First-principles data

- bare Ru(0001), reaction [C4H10O3P]H* + MoCl5 → [C4H10O3P]MoCl4* + HCl at a full inhibitor layer of butylphosphonic acid (bound by BuPO3H2 → PC4H10O3* + ½ H2; 5.7 per nm²), 1.57 nm² cell: r²SCAN+rVV10 (remark: not checked against measurements; from a constrained structure, not a true saddle; the adsorbed precursor is ionized, so this holds only at about one per cell; the reference layer relaxed to a lower form) activation barrier from the adsorbed state 4.17 eV
- the reaction TiBr3* → TiBr2* + Br* on Si/Ti-terminated C54-TiSi2(131) (axes a < b < c): rev-vdW-DF2 (remark: this method puts whole depositions too far uphill) reaction energy with each species adsorbed separately -0.20 eV
- Er-doped wurtzite AlN with Er on 16.7% of cation sites, σ = 0, monodomain, single SQS configuration, Al$_{40}$Er$_8$N$_{48}$: DFT (LDA) (remark: not checked against measurements) stress-form piezoelectric constant (e33) 1.96 C m⁻², stress-form piezoelectric constant (e31) -0.77 C m⁻², stress-form piezoelectric constant (e15) -0.39 C m⁻², e31,f -1.66 C m⁻²
- wet-chemical oxidation of the Ge–Ge bond in the germanium model GeH$_2$(GeH$_3$)-GeH$_3$ with aqueous H$_2$O$_2$ as the oxidant, one-step oxidation pathway at c$_{etchant}$ = 1 M, model with 3 additional explicit H₂O: B3LYP-D4/C-PCM (remark: this method missed its lab check; B3LYP-D4 and ωB97M-V disagree, so the saddle may be misplaced; ωB97M-V's barriers for Ge and SiGe are far above those from measured etch rates) ΔG at 25 °C from the lower to the upper of the two points defining the ωB97M-V barrier 144.5 kJ mol⁻¹
- amorphous InGaZnO$_4$ with a low mass density of 5.53 g cm⁻³, In atom (bonded to 5 O at 2.10 to 2.22 Å), no defects, quench #8: r²SCAN with semicore states (remark: such values missed their lab check, which had only other elements; a learned potential made the glass) ¹¹⁵In quadrupolar coupling constant C_Q -164 MHz
- β-Si$_3$N$_4$ (0001) surface with NH$_2$ and NH densities of 6.0 and 6.0 nm⁻², respectively, reaction N-H* + CoCp2 → N-Co(C5H5)* + CpH (first ligand exchange), 1.50 nm² supercell: HSE06-D3(BJ)//r²SCAN+rVV10 (remark: not checked against measurements; its electronic state is in doubt) reaction energy from separated reactants to separated products 0.64 eV, reaction energy ΔE, separated reactants → separated products, at the most favorable site found 0.26 eV, energy cost of desorbing the gaseous product from the surface -0.54 eV
- BaTiO3 (P4mm), tetragonal perovskite structure, in shear on (001) along [010], other stresses relaxed: DFT-r2SCAN (remark: in r2SCAN the structure is unstable, or nearly so, even before it's strained) shear component of the Cauchy stress at an imposed shear strain of 12.2% 9.68 GPa, shear component of the Cauchy stress at an imposed shear strain of 13.1% 9.88 GPa, shear component of the Cauchy stress at an imposed shear strain of 14% 9.96 GPa, shear component of the Cauchy stress at an imposed shear strain of 15.8% 9.71 GPa, shear component of the Cauchy stress at an imposed shear strain of 17.5% 9.00 GPa
- an isolated pair of neutral K and Zn atoms, lowest electronic state found, relative to the separate atoms: scalar-relativistic LDA (remark: not checked against measurements) potential energy of interaction with the atoms 0.2 Å apart 10617.4 eV, potential energy of interaction with the atoms 0.25 Å apart 6510.7 eV, potential energy of interaction with the atoms 0.3 Å apart 4185.8 eV, potential energy of interaction with the atoms 0.35 Å apart 2829.5 eV, potential energy of interaction with the atoms 0.4 Å apart 2004.7 eV, potential energy of interaction with the atoms 0.45 Å apart 1470.3 eV
- one Kr atom on free-standing monolayer h-BN with a triangular nine-atom hole (six B and three N) whose 9 rim atoms each carry one H: HSE06-D3(BJ) on r²SCAN+rVV10 geometries (remark: r2SCAN+rVV10 missed its lab check on the few such cases measured; partly strain, at r2SCAN+rVV10's lattice constant) energy of the penetration transition state with respect to the free gas 0.186 eV, through-plane migration barrier (physisorbed state → TS) 0.36 eV
- LiPt$_7$ (Fm$\bar{3}$m, cubic): DFT-r2SCAN (remark: not checked against measurements) ρ₀ × λ, isotropic constant electron mean free path 5.40 ×10⁻¹⁶ Ω m²
- wurtzite AlN co-doped with In (8.33% of cation sites) and Lu (8.33% of cation sites), σ = 0, monodomain, single SQS configuration, Al$_{40}$In$_4$Lu$_4$N$_{48}$: DFT-HSE06 (remark: the same calculation in r2SCAN+rVV10 missed its lab check) piezoelectric charge coefficient (d33) 6.8 pm/V, piezoelectric charge coefficient (d31) -2.9 pm/V, piezoelectric charge coefficient (d15) -3.3 pm/V, thin-film piezoelectric coefficient d33,f along c, substrate-clamped 4.82 pm/V
- otherwise H-passivated Si(001)-2×1 surface, reaction PH2C(CH3)3(g) → PHC(CH3)3* + H* (dissociative adsorption) at neighbouring atoms of two dimers in one row (bare Si and bare Si), 2.36 nm² supercell: r²SCAN+rVV10 (remark: this method missed its lab check on barriers) activation energy from the adsorbed state 0.18 eV, E$_{TS}$ − E(separated reactants) -1.35 eV, energy barrier of the reverse step 1.34 eV
- gas-phase dissociation AlMe(Me-amd)⁺ → Al(Me-amd) + CH3⁺, Me-amd: N,N'-dimethylacetamidinato: ωB97M-V//ωB97X-D3(BJ) (remark: not checked against measurements) ΔE of dissociation at 0 K 6.90 eV
- bond-breaking step that turns adsorbed AlBrCl into adsorbed AlCl plus bromine adatom on Al/Sc-terminated Al$_3$Sc(111): r²SCAN+rVV10//rev-vdW-DF2 (remark: this method puts whole depositions too far uphill) reaction energy with each species adsorbed separately -0.22 eV
- Pd substituting for Ta in amorphous Ta$_4$N$_5$, averaged over sites: RPBE on r²SCAN geometries (remark: not checked against measurements; a learned potential made the glass; some hops differ from the host atom's; sites were chosen for an easy hop of the host's atom) E$_b$(solute–V_Ta), neighbouring pair, positive for attraction -0.56 eV
- Ta2N (P-31m), Si migration by the vacancy mechanism, on Ta's site, paired with a vacancy of Ta, rich limits set by the pure elements or spontaneous vacancies, ignoring other compounds: RPBE on r²SCAN geometries (remark: the same calculation in r2SCAN missed its lab check; diffusion in real samples may be far faster) diffusion activation energy at the equilibrium vacancy concentration under Ta-rich conditions 4.55 eV, diffusion activation energy at the equilibrium vacancy concentration under N-rich conditions 3.38 eV
- amorphous SiO2 with 4.1 OH per nm², MoO2Cl2 adsorbed on a full inhibitor layer of HCOOH (bound by HCOOH + OH* → CHO2* + H2O; 4.1 per nm²), less one molecule per cell,, 1.45 nm² cell: transition-state theory on optB88-vdW//r²SCAN+rVV10 (remark: not checked against measurements; one patch of a glass that a learned potential made; the slab has a lower form; with estimated vibrations) Arrhenius activation energy of molecular desorption at 400 °C 1.06 eV, log10(k$_{des}$/s⁻¹) for molecular desorption at 250 °C 7.8, log10(k$_{des}$/s⁻¹) for molecular desorption at 400 °C 10.1, log10(k$_{des}$/s⁻¹) for molecular desorption at 550 °C 11.5
- the reaction CH3Br* → CH3* + Br* on Si-terminated TiSi(210) (axes b < c < a): rev-vdW-DF2 (remark: not checked against measurements) reaction energy with each species adsorbed separately -1.12 eV
- gaseous SiCl2(NMe2)2, name: dichlorobis(dimethylamino)silane: B2GP-PLYP-D3(BJ)//ωB97X-D3(BJ) (remark: not checked against measurements; the ion is at best metastable; a dipole-bound anion wouldn't show in this basis) adiabatic electron affinity -0.29 eV
- reaction 3 IrCp(CO)2(g) + 5 SiH3CH3(g) → Ir3Si5(s) + 3 CpH(g) + 5/2 C2H4(g) + 6 CO(g) + 17/2 H2(g): ωB97M-V with measured sublimation enthalpies and rev-vdW-DF2's formation energy of the solid (remark: this method missed its lab check) enthalpy change of the reaction at 298 K 1.11 eV
- Σ11 (113)[1-10] symmetric tilt grain boundary in rock-salt HfN: LAK + Landauer transport (remark: the same calculation in r2SCAN missed its lab check on pure metals' clean boundaries) RA 5.44 fΩ m², average probability of electron reflection 85.9 %, Landauer conductance per unit cross-sectional area 0.1578 ×10¹⁵ S/m²
- gas-phase reaction Zn(C2H5)(acac) → Zn(acac) + C2H5, acac: acetylacetonate: RPBE//PBE0-D3(BJ) (remark: not checked against measurements) heat of reaction, ΔH, at 298 K 246.2 kJ mol⁻¹
- H$_2$O adsorbed on the bare (111) facet of Au, not dissociated, surface concentration 0.86E14 cm-2: r²SCAN+rVV10 (remark: the real surface's reconstruction is left out) net Bader charge of the adsorbate 0.04 e, change in surface work function due to the adsorbate -0.24 eV
- the gas-phase reaction Mg(OMe)2 → MgH(OMe) + HCHO: transition-state theory on PBE0-D3(BJ) (remark: not checked against measurements; the saddle lies below the separated products) log10[k∞(200 °C)/s⁻¹] -4.2, log10[k∞(300 °C)/s⁻¹] -0.9, log10[k∞(400 °C)/s⁻¹] 1.4
- La$_2$O$_3$ (0001) facet (hexagonal phase, hydroxylated with OH, rearranged) with F in place of OH at an areal density of 0.8 nm⁻², reaction OH(surface) + 1/2 F2(g) → F(surface) + 1/2 O2(g) + 1/2 H2(g), 1.20 nm² supercell: r²SCAN+rVV10 (remark: not checked against measurements) coverage-averaged reaction energy, 0 → this coverage -1.26 eV
- monoclinic (P21/c) ZrO2 with La on 3.12% of the cation sites and Cl on 1.56% of the anion sites, stress-free, one quasi-random Zr31LaO63Cl cell: DFT (LDA) (remark: not checked against measurements) shortest edge length of the pseudo-cubic unit cell 5.111 Å, intermediate pseudocubic lattice parameter 5.226 Å, longest edge of the pseudocubic cell 5.231 Å
- gas-phase dissociative ionization e⁻ + Ni(EtCp)F → Ni(EtCp)⁺ + F + 2 e⁻: r²SCAN-D4//ωB97X-D3(BJ) (remark: not checked against measurements; a ground state's spin is unsure) thermochemical onset at 0 K 11.93 eV
- α-Al$_2$O$_3$, C$_{O}$–V$_{O}$, charge -1, spin 1/2, about C1 symmetry, nucleus: O with 4 Al at 1.86 to 1.97 Å, 1.86 Å from the atom with the most spin: DFT-HSE06 isotropic ¹⁷O hyperfine constant A$_{iso}$ -20.8 MHz, b(¹⁷O) in A∥ = a + 2b -3.58 MHz, e²qQ/h for ¹⁷O 2.31 MHz, EFG asymmetry parameter η 0.57, spin density integrated over the atom's Voronoi cell 0.027 electrons, site-projected net spin of s character (PAW sphere) 0.002 electrons
- gaseous GaF3(C2H4), name: (ethylene)trifluorogallium: binary-encounter-Bethe (BEB) theory on Hartree-Fock orbitals with an ωB97M-V threshold (remark: not checked against measurements) peak value of the total electron ionisation cross-section Q$_{ion}$ 9.56 Å², electron energy E$_{max}$ at peak ionization cross section 106 eV
- bare (110) face of molybdenum, reaction HfCl4 → HfCl3* + Cl*, surface cell area 1.12 nm²: optB88-vdW//r²SCAN+rVV10 (remark: r2SCAN+rVV10 missed its lab check on barriers; an unconfirmed saddle) activation barrier from the adsorbed state 0.06 eV, energy of the transition state with respect to the separated reactants -2.76 eV
- amorphous HfO$_2$ network, one N2 molecule, at the transition state in the bottleneck of one simulation cell, within a ring of 4 Hf and 4 O, centered 1.88 Å from the nearest atom of the unperturbed glass, shortest contact N···O 2.24 Å: r²SCAN+rVV10 (remark: a learned potential made the glass; bonds of the glass change; for the intact gas, which may also react with the glass; a lower path may be missing) q$_{Bader}$(molecule) -0.19 e, internuclear distance of the molecule's bond 1.125 Å, maximum displacement d$_{max}$ of any glass atom 1.54 Å, distortion energy of the glass matrix 2.07 eV, strain energy remaining after removal of the gas 0.76 eV
- a-In–Ga–Zn–O with cation ratio In:Ga:Zn = 4:2:3, In atom (neighbours O at 2.11, 2.13, 2.14 and 2.22 Å; nearest metal Ga at 3.14 Å; 1.69 Å from the defect) with the most spin in its sphere at an O vacancy holding one H (charge 0; as H on metal; the missing O was bonded to 1 In, 1 Ga and 2 Zn; nearest metals In at 1.7 Å, In at 2.2 Å, In at 2.3 Å, Zn at 2.9 Å and Ga at 3.4 Å): DFT-r2SCAN (remark: not checked against measurements; a learned potential made the glass; this method's Ga and In couplings were 30 to 70% too small in two measured radicals; the isotropic part lacks core polarization; this form is never the stable one in HSE06) Fermi contact term for ¹¹⁵In 2253 MHz, A$_{min}$(¹¹⁵In) (hyperfine principal value of smallest magnitude) 2171 MHz, ¹¹⁵In hyperfine interaction along the principal axis of second-strongest coupling 2174 MHz, ¹¹⁵In hyperfine coupling tensor principal component (largest in magnitude) 2415 MHz